According to PBE+U, Gd3CuSi2 (Pnma) has a max. atomic spin moment m_s of 7.070 μB.
According to r2SCAN, NaV3O8 (P2_1/m) has a max. atomic spin moment m_s of 0.000 μB.
At the PBE+U level, Na3CoNiO4 (Cmcm) shows a max. atomic spin moment m_s of 1.790 μB.
According to optB86b-vdW, tetragonal PbVO3 (spins antiparallel between neighbouring (001) planes) has a max. atomic spin moment m_s of 0.917 μB.